First-principles data

Crystal; Space group; Case; Method; Remark; Result
Al1 As2 B1; No. 115; +1.5% biaxial strain parallel to (001), zero out-of-plane strain; PBEsol+D3(BJ); -; "energy relative to the unstrained cell 5.293 meV/atom; mean in-plane stress, positive in tension 3.174 GPa"
L11 PtAg; No. 166; -; LDA (VWN); -; "density of states within about 0.2 eV of the Fermi level 0.408 states/eV per atom; mean Fermi velocity 8.363 10⁵ m/s"
As2 Lu1 O8 Sc1; No. 119; -; GGA-PBEsol; without LO-TO splitting; highest zone-center phonon 883 cm-1
HfAg2In; P2/m; -; r²SCAN; doubtful; bulk modulus 98 GPa
N4 Nb1 Ti2 Zr1; No. 25; -; GGA-PBEsol; -; resistivity at 300 K 24.5 μΩ cm
C1 Sn7; No. 6; shear strain of +5.4% between the [001] and [010] directions; GGA-PBEsol; -; lowest optical phonon at the zone centre (negative if imaginary) 18.16 cm⁻¹
Ta1 W5; No. 65; -3.6% uniaxial deformation along [001], cell otherwise fixed; HSE; without LO-TO splitting; highest zone-center phonon 249 cm-1
Nb3 Ni2 Pd1 Ti6; No. 65; -; r²SCAN; -; mean distance from Ni to its 8 nearest neighbours 2.676 Å
Lu3 Sb2 Te2 Y1; No. 8; -; SevenNet-0 (machine-learned potential); -; lowest optical phonon at the zone centre (negative if imaginary) 38.85 cm⁻¹
CdAlSiN3; P21; +3% biaxial strain in the (100) plane, other dimensions held; LDA; -; calculated smallest direct gap 2.593 eV
Be1 Mn3 Se4; No. 8; -; SevenNet-0+D3(BJ) (machine-learned potential); doubtful; bulk modulus 39 GPa
copper(III) fluoride (CuF₃); No. 182; ε_biax = -3% in the (10-10) plane; r²SCAN; without LO-TO splitting; highest zone-center phonon 558 cm-1
C3 Mo4 V2; No. 157; -; SevenNet-l3i5 (machine-learned potential); without LO-TO splitting; highest zone-center phonon 674 cm-1
Ag1 Zn1 Zr2; No. 123; -; mBEEF; -; volume 19.0 Å³/atom
In2Ga2N3Sb; R3m; at 16 GPa; AM05; doubtful; density of states within about 0.2 eV of the Fermi level 0.272 states/eV per atom
Rb2NbSeCl5; I4mm; at 4 GPa; r2SCAN+D3(BJ); without LO-TO splitting; highest zone-center phonon 364 cm-1
Ca1 Mg1 Rb2 Sb2; No. 115; -; GGA-PBEsol; doubtful; "mean electronic relative permittivity 7.011; long-wavelength refractive index (mean over directions) 2.648"
Pd7 Sb1; No. 225; -; GFN1-xTB (tight binding); -; lowest optical phonon at the zone centre (negative if imaginary) 71.02 cm⁻¹
Mo2 Pt1 Rh1; No. 123; -; PET-MAD-S 1.6 (machine-learned potential); -; "shear modulus (Hill average) 133.7 GPa; Young's modulus (Hill average) 340.3 GPa; elastic constant C11 351.5 GPa; elastic constant C12 212.7 GPa; elastic constant C13 177.4 GPa; elastic constant C33 404.9 GPa"
Al1 Bi1 O6 Sr2; No. 87; -; HSE; -; calculated smallest direct gap 2.486 eV
Au3TaSeTe3; R3m; -; evGW0@PBEsol; -; calculated band gap 1.43 eV
Cl2 F1 Na1; No. 123; -; LDA; -; "lowest optical phonon at the zone centre (negative if imaginary) 64.10 cm⁻¹; mean electronic relative permittivity 3.318; long-wavelength refractive index (mean over directions) 1.822; birefringence (extraordinary less ordinary index) 0.759"
Mg1 S2 Se1 Sn2; No. 139; constrained to the MgPb₂S₂Se lattice; r²SCAN; -; median energy of the optical transitions 3.240 eV
Ba1 O6 Pd1 Pt2; No. 65; constrained to the SrPdPt₂O₆ lattice; PBEsol+DMFT; -; "largest lasting moment of a d shell in the paramagnet 0.023 μB; largest instantaneous moment of a d shell 0.847 μB"